Calculated properties

Q: What does HISS give for an O vacancy with added S near the interface of amorphous HfO2 on amorphous In2O3 (1.0 Å into the amorphous HfO2 from interface 1) (remark: one site in one model; a metastable level in HSE06; its depth differs with its charge; the same calculation in HSE06 missed its lab check)?
A: The thermodynamic transition level ε(+4/+3) relative to the valence band maximum of amorphous In2O3 is 2.10 eV and the thermodynamic transition level ε(+3/+2) relative to the valence band maximum of amorphous In2O3 is 0.85 eV.